DFT results

Task: estimate the scalar-relativistic r2SCAN result for the Tc + Re system (two neutral atoms in free space) (spin-polarized (unrestricted), lowest state found).
Answer: net number of unpaired spins (1.8 Å apart) 2

Task: estimate the scalar-relativistic PBE0 result for the La + Pb system (two neutral atoms in free space) (spin-polarized (unrestricted), lowest state found) (remark: unlike r2SCAN's).
Answer: net number of unpaired spins (0.7 Å apart) 3

Q: What does scalar-relativistic ωB97M-V give for the Re + Ir system (two neutral atoms in free space) (spin-polarized (unrestricted), lowest state found) (remark: unlike r2SCAN's)?
A: The net number of unpaired spins (0.6 Å apart) is 0.00, the net number of unpaired spins (0.7 Å apart) is 4 and the net number of unpaired spins (0.8 Å apart) is 4.